Within DFT (r2SCAN), BaCa₂Mg₃ (space group P4/mmm, No. 123) is found to have an interband contribution to ε_2 at 3 eV of 5.2 and an interband contribution to ε_2 at 5 eV of 2.2.

Within DFT (r2SCAN), BaMgIn₂ (space group R3̄m, No. 166) is found to have an interband contribution to ε_2 at 0.5 eV of 23, an interband contribution to ε_2 at 0.75 eV of 34, an interband contribution to ε_2 at 1 eV of 30, an interband contribution to ε_2 at 1.25 eV of 33, an interband contribution to ε_2 at 1.5 eV of 27 and an interband contribution to ε_2 at 2 eV of 14.

Nb₅NiRu₆ (space group Immm, No. 71) was studied in DFT (r2SCAN), where its interband contribution to ε_2 at 3 eV equals 33 and its interband contribution to ε_2 at 5 eV equals 15.

Within DFT (r2SCAN), Sr₂Rh₃CuZn₄ (space group P4̄m2, No. 115) is found to have an interband contribution to ε_2 at 3 eV of 10 and an interband contribution to ε_2 at 5 eV of 3.4.

SrAg₄Zn₂ (space group I4/mmm, No. 139) was studied in DFT (r2SCAN), where its interband contribution to ε_2 at 0.5 eV equals 72, its interband contribution to ε_2 at 0.75 eV equals 52, its interband contribution to ε_2 at 1 eV equals 38, its interband contribution to ε_2 at 1.25 eV equals 27, its interband contribution to ε_2 at 1.5 eV equals 28 and its interband contribution to ε_2 at 2 eV equals 13.

Y₂Ir₅InB₂ (space group P4/mbm, No. 127) was studied in DFT (r2SCAN), where its interband contribution to ε_2 at 3 eV equals 13 and its interband contribution to ε_2 at 5 eV equals 11.

Within DFT (r2SCAN), Ru₂InP (space group Pmmn, No. 59) is found to have an interband contribution to ε_2 at 3 eV of 17 and an interband contribution to ε_2 at 5 eV of 11.

Sr₂Ag₃Sn (space group Pmc2₁, No. 26) was studied in DFT (r2SCAN), where its interband contribution to ε_2 at 3 eV equals 6.7 and its interband contribution to ε_2 at 5 eV equals 4.4.

Within DFT (r2SCAN), MgCoRu₂C (space group P4/mmm, No. 123) is found to have an interband contribution to ε_2 at 0.5 eV of 43, an interband contribution to ε_2 at 0.75 eV of 47, an interband contribution to ε_2 at 1 eV of 39, an interband contribution to ε_2 at 1.25 eV of 33, an interband contribution to ε_2 at 1.5 eV of 25 and an interband contribution to ε_2 at 2 eV of 20.

Ga₃Al (space group Cmmm, No. 65) was studied in DFT (r2SCAN), where its interband contribution to ε_2 at 3 eV equals 3.7 and its interband contribution to ε_2 at 5 eV equals 0.75.

Ti4Rh5In (space group P4/mmm) was studied in DFT (r2SCAN), where its interband contribution to ε_2 at 3 eV equals 21 and its interband contribution to ε_2 at 5 eV equals 12.

Within DFT (r2SCAN), Sc₂WSi₂ (space group P4/mbm, No. 127) is found to have an interband contribution to ε_2 at 3 eV of 13 and an interband contribution to ε_2 at 5 eV of 8.4.

TiAgB (space group R3m) was studied in DFT (r2SCAN), where its interband contribution to ε_2 at 3 eV equals 13 and its interband contribution to ε_2 at 5 eV equals 7.4.

SrRh₄Si₄ (space group P4₂/nmc, No. 137) was studied in DFT (r2SCAN), where its interband contribution to ε_2 at 3 eV equals 9.9 and its interband contribution to ε_2 at 5 eV equals 7.0.

BiMg₂O₄ (space group C2/m, No. 12) was studied in DFT (r2SCAN), where its interband contribution to ε_2 at 3 eV equals 2.2 and its interband contribution to ε_2 at 5 eV equals 1.6.

Mg₂PtBi (space group P4/mmm, No. 123) was studied in DFT (r2SCAN), where its interband contribution to ε_2 at 3 eV equals 6.0 and its interband contribution to ε_2 at 5 eV equals 6.1.

Within DFT (r2SCAN), La₃Zn₁₁ (space group Immm, No. 71) is found to have an interband contribution to ε_2 at 3 eV of 10 and an interband contribution to ε_2 at 5 eV of 7.6.

Within DFT (r2SCAN), Ca₂RuGaN (space group P4/mmm, No. 123) is found to have an interband contribution to ε_2 at 0.5 eV of 38, an interband contribution to ε_2 at 0.75 eV of 64, an interband contribution to ε_2 at 1 eV of 36, an interband contribution to ε_2 at 1.25 eV of 32, an interband contribution to ε_2 at 1.5 eV of 25 and an interband contribution to ε_2 at 2 eV of 15.

Mg₂Cu₄Zn₃ (space group C2/m, No. 12) was studied in DFT (r2SCAN), where its interband contribution to ε_2 at 3 eV equals 13 and its interband contribution to ε_2 at 5 eV equals 4.2.

Within DFT (r2SCAN), Zr₂MoB₆ (space group P6/mmm, No. 191) is found to have an interband contribution to ε_2 at 3 eV of 13 and an interband contribution to ε_2 at 5 eV of 11.

La₂Rh₂GeSi (space group P4mm, No. 99) was studied in DFT (r2SCAN), where its interband contribution to ε_2 at 3 eV equals 14 and its interband contribution to ε_2 at 5 eV equals 8.1.

Within DFT (r2SCAN), PrRhC2 (space group Amm2) is found to have an interband contribution to ε_2 at 0.5 eV of 3.4, an interband contribution to ε_2 at 0.75 eV of 3.4, an interband contribution to ε_2 at 1 eV of 6.6, an interband contribution to ε_2 at 1.25 eV of 13, an interband contribution to ε_2 at 1.5 eV of 13 and an interband contribution to ε_2 at 2 eV of 14.

V₂Fe₃Ge (space group P6₃/mmc, No. 194) was studied in DFT (r2SCAN), where its interband contribution to ε_2 at 0.5 eV equals 79, its interband contribution to ε_2 at 0.75 eV equals 57, its interband contribution to ε_2 at 1 eV equals 40, its interband contribution to ε_2 at 1.25 eV equals 31, its interband contribution to ε_2 at 1.5 eV equals 27 and its interband contribution to ε_2 at 2 eV equals 22.

Sc₃CoRu₂Ga₃ (space group P6̄2m, No. 189) was studied in DFT (r2SCAN), where its interband contribution to ε_2 at 0.5 eV equals 99, its interband contribution to ε_2 at 0.75 eV equals 67, its interband contribution to ε_2 at 1 eV equals 44, its interband contribution to ε_2 at 1.25 eV equals 27, its interband contribution to ε_2 at 1.5 eV equals 25 and its interband contribution to ε_2 at 2 eV equals 17.